compound  system  theory  remark  Ge 3d5/2 core-level binding energy (CLBE, from the surface's pre-adsorption vacuum level, aligned to one measured peak) [eV]  Ge 3d5/2 CLS relative to the substrate component [eV]  initial-state contribution to the Ge 3d5/2 core-level shift relative to the substrate peak [eV]  Ge 3d5/2 core-level shift from the substrate line (final-state part only) [eV]
Ge(100)-(2×1) with the dangling bond of every dimer atom saturated by one H  surface Ge atom (bonded to 3 Ge, and to F of the adsorbate; 0.1 Å below the adsorbate-free surface's top heavy atom) beside reacted F2 (split into HF (with H from the slab, with no bond to the surface) and F (on Ge)), coverage 0.78 per nm²  r2SCAN ΔSCF on r2SCAN+rVV10 geometries  a 3p hole stands in for the 3d one; other products may be lower  34.46  0.80  0.53  0.27